Simulation summary

| Compound | Space group | System | Functional | Remark | Highest Γ-point phonon frequency [cm^-1] |
|---|---|---|---|---|---|
| Rb4ClBr3 | Pm-3m | - | BEEF-vdW | without LO-TO splitting | 94 |
| In4AsP3 | Pm-3m | +1% uniaxial strain along [110] | DFT-r2SCAN | without LO-TO splitting | 247 |
| niobium gallium fluoride (NbGaF6) | P312 | biaxially strained by +0.8% in the (0001) plane | DFT-PBEsol | without LO-TO splitting | 650 |
| ordered Mg0.75Hg0.25O | Pmmm | - | DFT-PBEsol | without LO-TO splitting | 569 |
| MgCd3S3Se | P3m1 | under 4 GPa | optB88-vdW | without LO-TO splitting | 356 |
| SrSnSO6 | P312 | - | BEEF-vdW | without LO-TO splitting | 709 |
| BaMgF4 | Cmc21 | - | DFT-PBEsol | without LO-TO splitting | 494 |
| RaAuSeF | P4/nmm | -0.5% biaxial strain in the (110) plane | DFT-PBEsol | without LO-TO splitting | 245 |
| La2Rh4NiPdB2 | I4/mmm | -1.5% uniaxial strain along [001] | DFT-PBEsol | without LO-TO splitting | 629 |
| strontium palladium phosphide (SrPdP) | P-6m2 | - | SevenNet-0 (machine-learned potential) | without LO-TO splitting | 198 |
| Ga3AlN2P2 | Cm | +1.5% uniaxial strain along [010], other dimensions held | DFT-r2SCAN | without LO-TO splitting | 568 |
| Hg4STe3 | P3m1 | - | PET-OMat-S (machine-learned potential) | without LO-TO splitting | 224 |